molybdenum substituted for silicon at the (114)[1-10] symmetrical tilt grain boundary in C11b-structured WSi2 (area per solute atom of 0.82 nm²) was studied in RPBE (remark: not checked against measurements), where its energy change on moving the solute from a substitutional site in bulk WSi2 to the most stable segregation site equals -3.01 eV.
copper substituted on an Si site at the coincidence interface of tetragonal WSi2(110) with Si-terminated 3C-polytype SiC(111) (solute coverage 1 atom per 0.71 nm², 4:9 coincidence cell, 0.2° rotation, SiC strained -1.7% and -2.5%) was studied in RPBE (remark: not checked against measurements; an idealized interface, with no sites tried inside the SiC), where its energy change on moving the solute from a substitutional site in bulk WSi2 to the most stable segregation site equals 0.23 eV.